Within DFT (r2SCAN), Ga(IO3)3 (space group P6_3, hexagonal) (at 600 K) is found to have a cubic forces at classical thermal displacements percent of harmonic of 22, a four phonon percent of heat carrying phonons scattering of 18 and a tunnelling percent of conductivity of 40.
cubic BAs was studied in DFT (r2SCAN), where its largest shear thickness coupling k2 equals 0.3 %, its largest clamped film e31f equals 0.19 C/m² and its largest harvesting figure equals 0.4 GPa.
Within DFT (r2SCAN), Zn2Si2As3P (space group C2) (at 300 K) is found to have a lattice thermal conductivity (a) of 20 W/(m K), a lattice thermal conductivity (b) of 20 W/(m K) and a lattice thermal conductivity (c) of 21 W/(m K).
Within DFT (r2SCAN), RuSbO4 (space group P21/c) (at 600 K) is found to have a lattice thermal conductivity within one 100 nm grain (a) of 11 W/(m K), a lattice thermal conductivity within one 100 nm grain (b) of 9.5 W/(m K) and a lattice thermal conductivity within one 100 nm grain (c) of 12 W/(m K).